PBE+rVV10L run on W₂MoTeS₂Se₃, atomically thin sheet (remark: doubtful: it includes the strain energy of another functional's geometry) finished: energy of mixing from W2MoS3Se3 and W2MoTe3Se3 as such sheets = 8.674 meV/atom